{"formula": "GaAsSSe3", "sg": "P1, #1", "xc": "DFT-LDA", "remark": "doubtful: it relaxed to a cell whose proportions differ from the given one's by over 8%", "electron band mass [m₀]": 0.52}